Computed values

rVV10 gives CHF₃ (P6₃) (at 3 GPa) a CBM effective mass of 3.58 m_0.
r2SCAN gives SrAsH (R3m) (-1.5% biaxial strain in the (0001) plane) a CBM effective mass of 0.37 m_0.
LDA gives CsRbNaAs (P6₃mc) (at 4 GPa) a CBM effective mass of 0.15 m_0.
SOGGA gives CdZn₅S₆ (R3) (+3% uniaxial strain along [11-20]) a CBM effective mass of 0.15 m_0.
rev-vdW-DF2 predicts that Hg4Se3S (Cm) has a CBM effective mass of 0.31 m_0.
r2SCAN gives Ba2CaF6 (I4/mmm) a CBM effective mass of 0.63 m_0.
HSE06 gives BeZn₂SeTe₂ (Imm2) a CBM effective mass of 0.39 m_0.
r2SCAN predicts that orthorhombic distrontium germanide (Pnma) has a CBM effective mass of 0.26 m_0.
vdW-DF-C09 gives CsYHgSe₃ (Cmcm) (+1.5% uniaxial strain along [010], other dimensions held) a CBM effective mass of 0.22 m_0.
r2SCAN gives ordered Cd₀.₂Zn₀.₈Se (I4̄m2) a CBM effective mass of 0.12 m_0.
HSE06 gives Tl₄WO₅ (I4) a CBM effective mass of 0.35 m_0.
HSE12 predicts that Mg5OSe4 (Immm) has a CBM effective mass of 0.21 m_0.